| formula | symmetry | expt. | functional | calculated band gap [eV] |
|---|---|---|---|---|
| Li2BiTaO6 | R3 | - | HSE06 hybrid DFT | 3.11 |
| CdSnAs2 | P-4m2 | CdSnAs2 (chalcopyrite, I-42d): band gap 0.26 eV (0 K) | HSE06 hybrid DFT | 0.00 |